Simulation summary

HISS run on cubic AgPdSnZr (F4̄3m) (remark: doubtful) finished: mixing energy relative to ZrPd₂Sn and ZrAg₂Sn in the Fm3̄m structure = -34.17 meV atom⁻¹